Calculated properties

compound & case & functional & remark & net number of Mo atoms deposited per unit area per cycle at 100 °C [atoms/nm²] & net number of Mo atoms deposited per unit area per cycle at 200 °C [atoms/nm²] & net number of Mo atoms deposited per unit area per cycle at 300 °C [atoms/nm²] & net number of Mo atoms deposited per unit area per cycle at 400 °C [atoms/nm²] \\
\hline
thermal ALD of Mo on Mo(111) using MoO2Br2 and Si2H6 & doses: 10 Pa for 2 s then 100 Pa for 10 s, with 5 s purges & a mean-field microkinetic model on rev-vdW-DF2 (worse than guessing on published processes) & this model missed its lab check; a real surface may go on oxidising; no growth of Mo, with solid SiO2 favoured; that may be false, as this functional puts deposition too far uphill & 0.00 & 0.00 & 0.00 & 0.00 \\